First-principles data

| Crystal | Space group | Case | Functional | Remark | Result |
|---|---|---|---|---|---|
| TiO$_2$ | - | (110)-cut slab, ~10 Å thick, outermost O replaced by Se | PBEsol | doubtful | DOS within ~0.2 eV of E$_F$ 0.277 states/eV per atom |
| NaBi | - | (110)-cut slab, approx. thickness: 7 Å, orientation: {100} (parent cubic basis), substitution: Li for outermost Na | PBE | - | vacuum work function 4.25 eV |
| Si$_3$GeSn$_2$ | Imm2 | (100)-oriented surface, 8.2 Å film with H-terminated surfaces | HSE06 | - | valence band maximum below the vacuum level 4.88 eV |
| Pb$_2$ZrTiO$_6$ | Pmm2 | - | PBEsol | - | a 4.004 Å; b 7.935 Å; lattice parameter c 4.263 Å; crystal density 7.964 g/cc; average nearest-neighbor distance 2.032 Å; average distance d$_{avg}$ from Ti to the 5 nearest atoms 1.942 Å |